DFT results

## Zn2VO4 [P4122]
r²SCAN+rVV10 with the gap of HSE06, with independent particles results
film's extinction coefficient k at 365 nm: 0.32
film's refractive index n at 365 nm: 2.01